Computed values

hexagonal BN, Mg–Mg complex (Mg_{B}–Mg_{B}), at the measured lattice, charge -1, spin 1/2, about C1 symmetry, nucleus: Mg with 4 N at 1.92 to 2.27 Å, part of the defect, 1.92 Å from the atom with the most spin by HSE06 (remark: this charge is never the stable one) -> spin density integrated over the atom's Voronoi cell 0.015 electrons, atomic s spin population ρ_s (PAW sphere) -0.001 electrons, net p-electron spin within the atom's projector augmented-wave sphere 0.005 electrons, integrated d spin density inside the atomic PAW sphere 0.005 electrons
InGaZnO₄ in the amorphous state, O atom (bonded to 3 Ga; 3.51 Å from the defect) at an O vacancy holding one H (charge -1; as H on metal; the missing O was bonded to 3 In; nearest metals In at 1.7 Å, In at 1.8 Å, In at 2.2 Å, Zn at 3.1 Å and In at 3.2 Å) by HSE06 on r2SCAN geometries (remark: such values missed their lab check; a learned potential made the glass; it may ionize in a larger cell; metals trap two of the electrons, and in HSE06 such forms are almost never as stable as charge +1) -> ¹⁷O QCC (C_Q) 6.18 MHz
a-InGaZnO (In:Ga:Zn = 4:1:1), O atom (neighbours In at 2.09 Å (which has 6 O), In at 2.13 Å (6 O), In at 2.13 Å (6 O); 2.45 Å from the defect) at an O vacancy holding one H (charge -1; as H on metal; the missing O was bonded to 4 In; nearest metals In at 1.6 Å, In at 2.0 Å, In at 2.3 Å, In at 2.7 Å and In at 3.8 Å) by r2SCAN ΔSCF (remark: not checked against measurements; a learned potential made the glass; it may ionize in a larger cell; metals trap two of the electrons, and in HSE06 such forms are almost never as stable as charge +1; without the cell's charged background, about 0.2 eV higher per unit of positive charge) -> O 1s chemical shift in binding energy, referenced to the average of all O sites in the defect-free film -0.79 eV
gaseous Zn(CH2Ph)Cl, name: (benzyl)chlorozinc by binary-encounter-Bethe (BEB) theory on G0W0 levels//ωB97X-D3(BJ) (remark: not checked against measurements) -> total electron impact ionisation cross-section at 10 eV 0.398 Å², total electron impact ionisation cross-section at 12 eV 1.33 Å², total electron impact ionisation cross-section at 15 eV 4.00 Å², total electron impact ionisation cross-section at 20 eV 8.88 Å², total electron impact ionisation cross-section at 30 eV 15.9 Å², total electron impact ionisation cross-section at 50 eV 21.7 Å²
4H-SiC (#186), Al–B complex (Al_{Si}–B_{C}), 4H polytype, charge -1, spin 1/2, on the hexagonal site of Si and the quasi-cubic site of C, about Cs symmetry, nucleus: C with 3 Si at 1.85 to 1.86 Å and 1 Al at 1.96 Å, 3.27 Å from the atom with the most spin, mean of 2 alike by PBEsol on HSE06 geometries -> isotropic HFCC for ¹³C 7.91 MHz, anisotropic ¹³C HFC A_aniso (A∥ = A_iso + 2A_aniso) 5.00 MHz, spin density integrated over the atom's Voronoi cell 0.046 electrons
rutile GeO₂, Al–Al complex (Al_{Ge}–Al_{Ge}), charge -1, spin 1/2, about Cs symmetry, nucleus: O with 2 Ge at 1.85 to 1.88 Å and 1 Al at 1.88 Å, 2.65 Å from the atom with the most spin, mean of 2 alike by HSE06 -> net p-electron spin within the atom's projector augmented-wave sphere 0.021 electrons
S replacing O near the interface of amorphous HfO₂ on a single MoS₂ layer, 1.2 Å into the amorphous HfO2 from interface 1, at a site bonded to 3 Hf by HISS (remark: one site in one model; includes a wider rearrangement of the stack; the same calculation in HSE06 missed its lab check) -> effective correlation energy U (negative for negative-U behavior), charge state +1 -0.99 eV
the gas-phase dissociation MoO2Cl2(thf)⁻ (in loosely held pieces) → MoOCl2(thf) + O⁻, thf: tetrahydrofuran by ωB97M-V//ωB97X-D3(BJ) (remark: not checked against measurements; a ground state's spin is unsure) -> ΔE_diss(0 K) 6.33 eV
La₂O₃(0001) (hexagonal, hydroxylated, 10.0 OH/nm²), C atom (in C6H17HfN2O; bonded to 3 H and C; one of 2 alike) of the adsorbed product of the step O-Hf(NEtMe)3* + H2O → O-Hf(NEtMe)2(OH)* + HNEtMe (earlier: Hf(NEtMe)4 binds at O-H and loses NEtMe as HNEtMe), coverage 0.83 per nm² by HSE06 ΔSCF on r2SCAN+rVV10 geometries (remark: its lab check passed, but had no case like this; one of several forms of this termination; the surface is metastable, as it has a lower form; the product may have lower forms; a little less sure, as it converged slowly) -> C 1s core ionization energy (relative to the vacuum level of the surface with no adsorbate, calibrated using one experimental peak) 288.75 eV
MgO (Fm-3m), B on Mg's site next to Ti on Mg's site, charge -1, spin 1, about Cs symmetry, nucleus: Ti with 6 O at 2.08 to 2.28 Å and 1 B at 2.17 Å, part of the defect and with the most spin by DD-PBE0 on HSE06 geometries (remark: transition-metal guests' couplings missed their lab check; the orbital term is left out, and may be large) -> A_dip(⁴⁷Ti) (A∥ = A_iso + 2A_dip) -5.82 MHz
a-InGaZnO (In:Ga:Zn = 1:1:4), 16 O atoms (those within 4 Å of the defect) at an O vacancy with one H 2.1 Å away (charge -1; as H on metal; the missing O was bonded to 1 Ga and 2 Zn; the metals nearest to the vacant site are Ga at 1.5 Å, Zn at 1.6 Å, Zn at 1.9 Å, Ga at 3.3 Å and Zn at 3.4 Å) by r2SCAN (remark: not checked against measurements; a learned potential made the glass; it may ionize in a larger cell; metals trap two of the electrons, and in HSE06 such forms are almost never as stable as charge +1; without the cell's charged background, about 0.2 eV higher per unit of positive charge) -> mean O 1s binding energy shift in the initial-state approximation, relative to the same atoms without the defect -0.14 eV
SiHCH₃ on (110)-oriented tetragonal MoSi₂ with a mixed Mo/Si terminating layer by rev-vdW-DF2 -> net charge of the adsorbed species by Bader analysis -0.24 e, ΔΦ_ads at an area of 1.25 nm² per adsorbate -0.29 eV, wavenumber of the stiffest harmonic adsorbate mode 3042 1/cm
isolated Sb adatom at the A-type step (square microfacet) of Ir(111) by RPBE (remark: not checked against measurements) -> E_ads at the step foot (vs. free atom, negative = bound) -4.879 eV
the reaction HCHO* → CH2* + O* on Al/Cu-terminated θ-CuAl2(101) by rev-vdW-DF2 -> C–O distance in the transition state, breaking bond 2.05 Å, modulus of the imaginary harmonic frequency of the transition structure on a rigid slab 412 1/cm, net Bader charge of the adsorbate at the transition state -2.15 e, ZPE difference between transition state and initial state -0.09 eV
In₂O₃ in the amorphous state, In atom (bonded to 5 O; 2.94 Å from the defect) at interstitial H (charge -1; as a hydroxyl; nearest metals In at 2.6 Å, In at 2.7 Å, In at 2.9 Å, In at 3.2 Å and In at 3.2 Å) by LAK on r2SCAN geometries (remark: such values missed their lab check, which had only other elements; a learned potential made the glass; metals trap two of the electrons, and in HSE06 such forms are almost never as stable as charge +1; includes a lasting rearrangement of the glass) -> ¹¹⁵In NQCC (C_Q) 171 MHz
monoclinic ZrO₂, Nb–H complex (Nb_{Zr}–Hᵢ), charge -1, spin 1/2, about C1 symmetry by HSE06 -> sum of H atomic spin populations 0.00 electrons, sum of Nb atomic spin populations 0.79 electrons, sum of O atomic spin populations 0.17 electrons, sum of Zr atomic spin populations 0.04 electrons
GaAlSb₂ (#115), Pb-for-Al substitution, an ordered alloy, with the pure elements as reservoirs by r2SCAN+rVV10 with HSE06 band edges (remark: not checked against measurements) -> defect formation energy with E_F halfway between the VBM and CBM 1.18 eV, thermodynamically stable charge state at E_F = E_VBM + E_g/2 1 e
Tl-doped 3C-SiC (F-43m) with 3.12% of the C sites substituted (1.5×10²¹ cm⁻³), periodic array of neutral dopants, at the undoped r2SCAN lattice, no spin-orbit coupling by TASK on r2SCAN geometries (remark: not checked against measurements) -> computed Ē_IB,maj − E_VBM of the lowest in-gap impurity band 1.47 eV, computed bottom of the lowest in-gap impurity band (majority spin) above the VBM 1.31 eV, computed E_IB,top − E_VBM for the lowest majority-spin in-gap impurity band 1.81 eV, filling fraction of the lowest in-gap impurity band in the majority spin channel 100 %, fraction on Tl of the lowest majority-spin impurity band in the gap 31 %, fraction on the neighbours of Tl of the lowest majority-spin impurity band in the gap 25 %
a-InGaZnO (In:Ga:Zn = 3:2:1), O atom (bonded to 2 In and 1 Ga at 1.82 to 2.15 Å), defect-free, quenched sample 5 by HSE06 on r2SCAN geometries (remark: such values missed their lab check; a learned potential made the glass) -> ¹⁷O QCC (C_Q) 3.85 MHz
reaction Co(iPr-amd)2* → Co(iPr-amd)* + iPr-amd* on Si-terminated CoSi2(111) precovered with 6.1 H per nm², 1.49 nm² cell, iPr-amd: N,N'-diisopropylacetamidinate by r2SCAN+rVV10//rev-vdW-DF2 (remark: the same calculation in rev-vdW-DF2 missed its lab check on clean surfaces' barriers; the barrier may be far too high, as the path may not begin at the reactant's lowest pose; a lower path may have been missed; may be bound too weakly, as this method favours another spin) -> E_a from the adsorbed reactant 0.92 eV
bare Re(0001), reaction Ti(NMe2)4 → Ti(NMe2)3* + NMe2* (dissociative adsorption), 1.05 nm² cell by r2SCAN+rVV10 (remark: this method missed its lab check on barriers) -> activation energy from the adsorbed state 0.81 eV, transition-state energy relative to the separated reactants -2.89 eV, E_a,rev 0.25 eV, energetic span δE, max(E_j − E_i) with state j after state i 0.81 eV
intermediate in the aqueous cleavage of the Si-Br bond of Si(SiH3)3-Br (a cluster model of silicon after a halogen's etch) by HF2⁻, 2 further explicit waters, etchant at 1 mol/L, associative path; at this point: adduct by B3LYP-D4/C-PCM -> distance between the central Si and the leaving Br 2.920 Å, Si–F distance to the incoming group 1.728 Å, ∠(new ligand–central atom–leaving group) 180 °
distorted form of the adsorbate-free c-TaN(100) surface, W atom (bonded to 5 Cl, and to N and 2 Ta of the surface) of intact adsorbed WCl5, coverage 0.65 per nm² by r2SCAN ΔSCF on r2SCAN+rVV10 geometries (remark: its lab check passed, but had no case like this; the thin slab distorts; the surface is metastable, as it has a lower form; the slab is probably too thin, so it may be 0.4 eV off; its calibration, in a metal, may not carry over; less sure for a transition metal in a compound) -> W 4f7/2 core-level binding energy (CLBE, Fermi-level reference, aligned to one measured peak) 31.98 eV
clean Cu₂O(111) surface, surface O atom (bonded to H and 3 Cu; donating an H bond to O; 0.2 Å below the adsorbate-free surface's top heavy atom) beside reacted CF3COOH (split into C2F3O2 (on Cu) and H (on O)), coverage 0.81 per nm² by HSE06 ΔSCF on r2SCAN+rVV10 geometries (remark: its lab check passed, but had no case like this; another termination may be more stable; the surface is metastable, as it has a lower form; includes a rearrangement of the slab; other products may be lower) -> O 1s core ionization energy (relative to the vacuum level of the surface with no adsorbate, calibrated using one experimental peak) 537.03 eV, O 1s core-level shift with respect to the substrate line 1.36 eV